Computed values

Crystal & Space group & System & Theory & Remark & Result \\
\hline
Na$_{12}$Nb$_{4}$O$_{15}$(O$_{2}$) & P1 & - & DFT (r2SCAN) & - & V/N 12.2 A^3/atom \\
PdIn16Ge7S32 & C2/m & (001) surface & DFT (r2SCAN) & - & surface energy 0.13 J/m^2 \\
Lu$_{3}$Al$_{3}$V$_{2}$O$_{12}$ & Ia-3d & - & DFT (r2SCAN) & the magnetic order is undecided & magnetic moment per atom 0.20 μB/atom \\
Ba2CaZrH2O4 & P4/mmm & - & DFT (r2SCAN) & - & calculated E$_{gap}$ 3.29 eV \\
Na$_{2}$ScIO$_{6}$ & R-3 & - & DFT (r2SCAN) & - & heat of formation -1.81 eV atom⁻¹ \\
TmMg$_{2}$ & Cmcm & - & DFT (r2SCAN) & - & V/N 25.1 A^3/atom \\
germanium arsenide & C2/c & (001) surface & DFT (r2SCAN) & - & ionization potential 5.44 eV \\
BiInTe$_{2}$ & R-3m & - & r²SCAN+rVV10 & - & volumetric mass density 7.30 g cm⁻³; cohesive energy per atom 2.82 eV atom⁻¹; D(E$_{F}$) 0.025 per eV per atom \\
Ba$_{4}$Bi$_{2}$Te & I-42d & (211) surface & r²SCAN+rVV10 & perhaps lowered by a distortion & surface energy 0.60 J/m^2 \\
InZrN2 & R-3m & - & DFT (r2SCAN) & - & heat of formation -0.72 eV atom⁻¹ \\
TbLu$_{3}$Br$_{6}$ & P2/m & - & r²SCAN+rVV10 & - & V/N 33.1 A^3/atom \\
ordered NiSb$_{0.5}$As$_{0.5}$ & Pmmn & - & DFT (r2SCAN) & - & magnetic moment per atom 0.00 μB/atom \\